{"formula": "chalcopyrite BeSnP2", "xc": "r²SCAN+rVV10", "shear modulus G [GPa]": 55, "Young's modulus (Y) [GPa]": 135}
{"formula": "Ca3Pt2Si2", "sg": "Pbcm, No. 57", "case": "(110) face", "xc": "DFT (r2SCAN)", "E_surf [J/m2]": 1.00}
{"formula": "In2ThSe3", "sg": "P2_1/m, No. 11", "xc": "r²SCAN+rVV10", "bulk modulus B_0 [GPa]": 22}
{"formula": "MgZn4Te5", "sg": "I-4", "xc": "r²SCAN+rVV10", "magnetic moment [μB/atom]": 0.00}